DFT results

molybdenum at the Σ7 (321)[-111] symmetric tilt grain boundary in fcc iridium, solute at its minimum-energy site, area per solute 0.83 nm² / r²SCAN / d_min(Mo-Ir) at the Mo solute: 2.59 Å / Q_Bader(Mo solute): 1.22 e / Voronoi volume VV of solute Mo: 13.9 Å3